First-principles data

With TASK, we obtain for N substituting for O, with extra H, close to the interface of amorphous Al2O3 with bixbyite-type In2O3(001) (at a depth of 2.5 Å from interface 1 in bixbyite In2O3) (remark: one site in one model; shallow levels aren't counted; the passivant doesn't stay bonded at the defect) a q_stable (E_F = E_VBM of bixbyite In2O3) of 4 e and a thermodynamically stable charge state q at E_F = E_c of bixbyite In2O3 of 0.00 e.